First-principles data

r2SCAN+rVV10 predicts that the band of the bend of NH bonded to two Si (the 2nd highest in wavenumber of 3 such; one mode per cell) at the reacting site after the step N-H* + SiMe3Cl → N-SiMe2Cl* + CH4 on (0001) face of beta-Si3N4 carrying 6.0 NH2 sites and 6.0 NH sites per nm² (1.5 nm² surface cell) (remark: such values missed their lab check in r2SCAN+rVV10; the product may have lower forms) has a vibrational frequency in the harmonic approximation of 1217 cm⁻¹ and an ω_harm (D in place of H) of 1009 cm⁻¹. HSE06 ΔSCF on r2SCAN+rVV10 geometries gives an N atom (in C12H31N4W; bonded to 2 C and W; accepting an H bond from O) of reacted W(NtBu)2(NMe2)2 (turned into C12H31N4W (with H from the slab, on O)) on amorphous Al2O3 with 7.2 OH groups/nm² (adsorbed at an areal density of 0.45/nm²) (remark: not checked against measurements; one small patch, and a learned potential made the glass; the surface is metastable, as it has a lower form; other products may be lower) a core-level N 1s binding-energy shift (relative to N bonded to 2 C and W in gaseous W(NtBu)2(NMe2)2) of 0.13 eV. LAK + Boltzmann transport with a constant mean free path predicts that YCI in C2/m (r²SCAN meta-GGA geometry, axes labelled c, a, b from longest to shortest) (remark: the same calculation in r2SCAN missed its lab check; without dispersion, so weakly bound layers or chains may lie too far apart; so anisotropic that a polycrystal's value can lie far from the mean; numerically unsure, as it hardly conducts in one direction) has a nH(295 K) from the magnitude of the mean Hall coefficient of 0.324 ×10²² cm⁻³. optB88-vdW//rev-vdW-DF2 gives the formation of Al(N(CH3)2)2Cl* and NiCl* from Al(N(CH3)2)2* and NiCl2* on the Al/Ni termination of NiAl(110) (remark: the same calculation in rev-vdW-DF2 missed its lab check; a lower minimum lies just before the saddle; the top lies below the separated reactants or products) an activation energy relative to the separately adsorbed reactants of -0.35 eV. RPBE on r2SCAN+rVV10 geometries predicts that one Mo atom on free-standing pristine monolayer 1T-PtS2 (remark: not checked against measurements) has a penetration barrier through the sheet from the most stable site of 2.08 eV. HSE06 on r2SCAN+rVV10 geometries gives B-substituted wurtzite Al0.67Sc0.33N (16.7% cation-site substitution) ((0001) thin film, in-plane biaxial strain -2%, one Al24Sc16B8N48 quasirandom supercell, homogeneous ferroelectric switching along the path through the planar h-BN-like configuration) (remark: not checked against measurements) a polarisation switching barrier of 293.2 meV per formula unit. DD-PBE0 on HSE06 geometries gives As_O in m-zirconia (charge +2, spin 1/2, on the O site with 3 Zr at a mean 2.09 Å, about C1 symmetry, nucleus: O with 3 Zr at 2.10 to 2.23 Å and 1 As at 2.28 Å, 2.28 Å from the atom with the most spin) (remark: this charge is never the stable one) an a_iso(¹⁷O) of -20.0 MHz, an anisotropic part b of the ¹⁷O hyperfine interaction (A∥ = a_iso + 2b) of -9.12 MHz and a net unpaired spin inside the atomic Voronoi polyhedron of 0.058 electrons. harmonic transition-state theory on r2SCAN+rVV10//rev-vdW-DF2 predicts that bond cleavage in Mo(NH3)F* yielding Mo(NH3)* and F* on the Mo/N-terminated (001) facet of β-phase Mo2N (remark: the same calculation in rev-vdW-DF2 missed its lab check on barriers; a lower minimum than the products' lies just after the saddle) has a log10 of the reverse rate coefficient in s⁻¹ per surface site at 300 °C, for unit coverages of the reacting species of 8.9. DFT (PBEsol) predicts that centrosymmetric orthorhombic (Pbcn) Hf0.5Zr0.5O2 with Ti dopants on 37.5% of the metal sites (no applied stress, one SQS realization with cell contents Ti12Hf10Zr10O64) (remark: not checked against measurements) has an energy difference from the monoclinic phase, E − E_monoclinic of 59.9 meV per formula unit. PBEsol + transition-state theory with r2SCAN vibrations predicts that the Ca vacancy on Ca/Si-terminated CrB-type CaSi(001) (ideal cut) (remark: the same calculation in r2SCAN missed its lab check on pure metals' adatoms; its lowest form is Si vacancy plus Si on Ca's site; this ideal face wouldn't be stable in equilibrium) has a log10[Dd (cm²/s)] along [100] at T = 300 °C of -17.5. r2SCAN-D4//ωB97X-D3(BJ) gives the O⁻ + OsOF2⁺ ion-pair channel of gas-phase OsO2F2 under electron impact (remark: not checked against measurements) a thermodynamic threshold (T = 0 K) of 13.23 eV. optB88-vdW//rev-vdW-DF2 gives the reaction Co(iPr-amd)2* → Co(CH3CH(CH2)NC(CH3)NCH(CH3)CH3)(iPr-amd)* + H* on Co(0001) (iPr-amd: N,N'-diisopropylacetamidinate) (remark: the same calculation in rev-vdW-DF2 missed its lab check) an activation energy (Ea) relative to the adsorbed reactant state of 1.03 eV and an apparent activation energy relative to the gas-phase reactant of -2.19 eV.